DFT results

We ran r²SCAN on ordered NbVSi$_2$As$_{1.5}$P$_{0.5}$ (I4mm, tetragonal) and found that its ΔH$_f$ is -0.55 eV/atom.

We ran rev-vdW-DF2 on Ge2SnCl7F (Cm) and found that its ΔH$_f$ is -1.14 eV/atom.

We ran optB88-vdW on C$_{26}$H$_{20}$N$_2$O$_4$Te$_4$ (C2/c, monoclinic) (remark: doubtful: it includes the strain energy of another functional's geometry) and found that its ΔH$_f$ is -0.07 eV/atom.

We ran SevenNet-l3i5+D3(BJ) (machine-learned potential) on ordered In$_{0.5}$Ga$_{0.5}$P$_{0.5}$Sb$_{0.5}$ (R3m, rhombohedral) and found that its ΔH$_f$ is -0.06 eV/atom.

When YScCu$_2$O$_2$Se$_2$ (P4mm, tetragonal) is calculated with GGA-PBEsol, the ΔH$_f$ is -1.96 eV/atom.

We ran r²SCAN on Sn$_3$Zn$_2$CdS$_3$Se$_3$ (Cm, monoclinic) and found that its ΔH$_f$ is -0.50 eV/atom.

When TaWCo$_4$Al$_2$ (P4/mmm, tetragonal) is calculated with HSE (remark: doubtful: it includes the strain energy of another functional's geometry), the ΔH$_f$ is -0.42 eV/atom.

We ran GGA-PBEsol on WCo$_5$PtAl (Amm2, orthorhombic) and found that its ΔH$_f$ is -0.18 eV/atom.

When MgSnS$_2$ (Pmmm, orthorhombic) is calculated with rSCAN (remark: doubtful: it includes the strain energy of another functional's geometry), the ΔH$_f$ is -0.96 eV/atom.

We ran GGA-PBEsol on HfZr$_2$Ni$_4$Ge$_4$ (Immm, orthorhombic) and found that its ΔH$_f$ is -0.77 eV/atom.

When Sn$_3$MgO$_4$ (Amm2, orthorhombic) is calculated with r2SCAN+rVV10, the ΔH$_f$ is -1.69 eV/atom.

When Ir$_3$Zn$_2$ (R$\bar{3}$m, rhombohedral) is calculated with PET-OMat-S (machine-learned potential), the ΔH$_f$ is -0.10 eV/atom.

When MgPd$_4$Zn$_4$ (I4/mmm, tetragonal) is calculated with vdW-DF2 (remark: doubtful: it includes the strain energy of another functional's geometry), the ΔH$_f$ is -0.33 eV/atom.

When InGaSTe (P3m1) is calculated with rev-vdW-DF2, the ΔH$_f$ is -0.41 eV/atom.

We ran r²SCAN on MgZr$_3$O (Cmcm, orthorhombic) and found that its ΔH$_f$ is -1.14 eV/atom.

We ran r²SCAN on CaAuP (I$\bar{4}$m2, tetragonal) and found that its ΔH$_f$ is -0.91 eV/atom.

We ran MACE-MPA-0 (machine-learned potential) on ordered SrMg$_{0.5}$Hg$_{1.5}$ (Cm, monoclinic) and found that its ΔH$_f$ is -0.43 eV/atom.

When MnFeSi$_2$ (P2$_1$, monoclinic) is calculated with r²SCAN, the ΔH$_f$ is -0.30 eV/atom.

We ran WC on Nb$_2$TaAl (P4/mmm, tetragonal) and found that its ΔH$_f$ is -0.16 eV/atom.

We ran HSE on Ba4Zn6TlInSn8 (I-42m) and found that its ΔH$_f$ is -0.43 eV/atom.

We ran GGA-PBEsol on Zr$_2$Au$_4$Cd$_3$ (C2/m, monoclinic) (remark: doubtful: it relaxed to a cell whose proportions differ from the given one's by over 8%) and found that its ΔH$_f$ is -0.39 eV/atom.

We ran LDA on GeBi2Sb2Se7 (P-3m1) (remark: doubtful: it includes the strain energy of another functional's geometry) and found that its ΔH$_f$ is -0.28 eV/atom.

When C$_5$H$_4$N$_2$S$_2$ (P2$_1$/m, monoclinic) is calculated with r2SCAN+D3(BJ)-ATM, the ΔH$_f$ is 0.04 eV/atom.

We ran r²SCAN on Cs$_2$CrClBr$_5$ (I4mm, tetragonal) (FM state) and found that its ΔH$_f$ is -1.55 eV/atom.